Q: What does RPBE//rev-vdW-DF2 give for CH3CNHC/Ru(0001) (remark: the same calculation in rev-vdW-DF2 missed its lab check)?
A: The formation energy (against CH4(g), NH3(g) and H2(g)) is 4.45 eV.

Q: What does DFT-HSE06 give for interstitial O in amorphous In-Ga-O with an In/Ga atomic ratio of 3/1 (at a site where it rests at charge 0 as a peroxide ion, with O bonded to In at 2.18 Å, In at 2.20 Å, In at 2.37 Å, and O bonded to Ga at 2.14 Å, In at 2.19 Å, Fermi level at the conduction band minimum, against ½O2) (remark: a learned potential made the glass; not checked against measurements, and a related check on crystals missed; a single hole may be bound too weakly; one site in one model)?
A: The formation energy (charge -1) is 1.32 eV.

Q: What does HISS give for F on O's site in amorphous In-Ga-Zn oxide (In:Ga:Zn = 4:1:1) (at an O site originally bonded to Ga at 1.85 Å, Ga at 1.87 Å, In at 2.13 Å, Fermi level at the conduction band minimum, against ½F2 and ½O2) (remark: a learned potential made the glass; not checked against measurements; one site in one model)?
A: The formation energy (charge +1) is -0.40 eV.

Task: estimate the DFT-r2SCAN result for interstitial H near the interface of HfO2/SiO2 on Si(110) (2.7 Å into the amorphous SiO2 from interface 3, the second interface of SiO2 with HfO2, bonded to 1 O at charge +1, bonded to 1 Hf at charge -1, Fermi level at the VBM of Si, against H2 molecules) (remark: one site in one model; its depth differs with its charge; not checked against measurements).
Answer: formation energy (charge +1) 0.41 eV and formation energy (charge -1) 1.90 eV

Q: What does r²SCAN+rVV10//rev-vdW-DF2 give for HCO adsorbed on Si-terminated NbSi2(10-12) (remark: the same calculation in rev-vdW-DF2 missed its lab check)?
A: The formation energy (against CH4(g), H2O(g) and H2(g)) is 1.29 eV.

Q: What does r²SCAN+rVV10//rev-vdW-DF2 give for CH3CHC(O)CHCHCHCH/Ni(111) (remark: the same calculation in rev-vdW-DF2 missed its lab check; close to its periodic image, so may depend on the cell's size)?
A: The formation energy (against CH4(g), H2O(g) and H2(g)) is 6.81 eV.

Q: What does optB88-vdW//rev-vdW-DF2 give for CH2CH2CH2C/Ir(211) (remark: the same calculation in rev-vdW-DF2 missed its lab check)?
A: The formation energy (against CH4(g) and H2(g)) is 2.02 eV.

Q: What does DFT-HSE06 give for a-InGaZnO (In:Ga:Zn = 1:1:4) with one O atom replaced by N (at an O site with original Ga–O bonds of 1.84 and 1.88 Å and Zn–O bonds of 2.02 and 2.25 Å, EF at the CBM, referenced to ½N2 and ½O2) (remark: a learned potential made the glass; not checked against measurements, and a related check on crystals missed; one site in one model)?
A: The formation energy (charge +1) is 5.05 eV.

Task: estimate the HISS result for the N dopant at the O site of amorphous In-Ga-O with cation ratio In:Ga = 2:1 (O site originally coordinated by Ga (1.81 Å) and two In (2.14, 2.28 Å), EF at the CBM, referenced to ½N2 and ½O2) (remark: a learned potential made the glass; not checked against measurements, and a related check on crystals missed; one site in one model).
Answer: formation energy (charge +1) 6.00 eV and formation energy (charge -1) 3.83 eV

Task: estimate the r²SCAN+rVV10//rev-vdW-DF2 result for CH3N adsorbed on the Al/Ir-terminated IrAl(110) surface (remark: the same calculation in rev-vdW-DF2 missed its lab check).
Answer: formation energy (against CH4(g), NH3(g) and H2(g)) 0.79 eV

Task: estimate the RPBE//rev-vdW-DF2 result for SiHCH3/W(110) (remark: the same calculation in rev-vdW-DF2 missed its lab check; some starts fell apart, so it may be short-lived).
Answer: formation energy (against CH4(g), SiH4(g) and H2(g)) -1.31 eV

Task: estimate the optB88-vdW//rev-vdW-DF2 result for CH2C(N)CO/Cu(111) (remark: the same calculation in rev-vdW-DF2 missed its lab check).
Answer: formation energy (against CH4(g), NH3(g), H2O(g) and H2(g)) 5.99 eV